First-principles data

compound & space group & method & remark & formation enthalpy [eV/atom] \\
\hline
YZr2Ni3Al3 & Imm2 & PET-OMat-S (machine-learned potential) & - & -0.62 \\
Ta$_{2}$SrLi$_{2}$S$_{7}$ & I4/mmm & PET-OMAD-S (machine-learned potential) & - & -1.18 \\
LuAlO3 & R32 & MACE-MPA-0+D3(BJ) (machine-learned potential) & - & -3.46 \\
Y6PbSn & P4/mmm & PBEsol & doubtful: it includes the strain energy of another functional's geometry & -0.39 \\
NiFe$_{3}$B$_{2}$ & Fmm2 & MACE-MPA-0 (machine-learned potential) & - & -0.26 \\
TiSi$_{2}$C$_{3}$ & P3m1 & PET-OMat-S (machine-learned potential) & - & -0.13 \\
ordered MnSb$_{0.5}$As$_{0.5}$ & P$\bar{6}$m2 & PBEsol & doubtful: it includes the strain energy of another functional's geometry & -0.06 \\
SiWO$_{5}$ & Pm & PBE & - & -2.17 \\
AlGa$_{5}$As$_{6}$ & C222 & PBE & - & -0.37 \\
SbAlP$_{2}$ & R3m & PBE+SOC & doubtful: it includes the strain energy of another functional's geometry & -0.08 \\
ordered Sn$_{0.5}$Ge$_{0.5}$ & P3m1 & PET-OMAD-S (machine-learned potential) & - & 0.07 \\
ordered GaP$_{0.25}$As$_{0.5}$Sb$_{0.25}$ & R3m & r2SCAN & doubtful: it includes the strain energy of another functional's geometry & -0.37 \\
MoVS2Se2 & P3m1 & PBEsol & doubtful: it includes the strain energy of another functional's geometry & -0.84 \\
YB$_{2}$C$_{2}$ & P4/mbm & PBEsol & doubtful: it includes the strain energy of another functional's geometry & -0.48 \\
KSbP$_{2}$ & Fd$\bar{3}$m & PBEsol & - & 0.67 \\
FeMnLa$_{2}$O$_{6}$ & P4/mmm & vdW-DF-cx & doubtful: it includes the strain energy of another functional's geometry & -2.78 \\
Ti$_{2}$SnBaO$_{6}$ & Amm2 & r2SCAN & - & -2.96 \\
ordered Sn$_{0.25}$Ge$_{0.75}$Te & Pm & PBE & doubtful: it includes the strain energy of another functional's geometry & -0.10 \\
PbGeO$_{3}$ & Cm & SevenNet-l3i5 (machine-learned potential) & - & -1.28 \\
ZrSc$_{2}$As$_{2}$S$_{2}$ & Pmmm & PBE & doubtful: it includes the strain energy of another functional's geometry & -1.33 \\
LaTiTaNbO8 & P2 & MACE-MPA-0 (machine-learned potential) & - & -3.09 \\
AlCuCoRh & F$\bar{4}$3m & PBE & - & -0.30 \\
VTiCSi & R3m & r2SCAN+D3(BJ) & doubtful: it includes the strain energy of another functional's geometry & -0.64 \\
ordered HgS$_{0.1}$Se$_{0.8}$Te$_{0.1}$ & Cm & PBE & doubtful: it includes the strain energy of another functional's geometry & -0.16 \\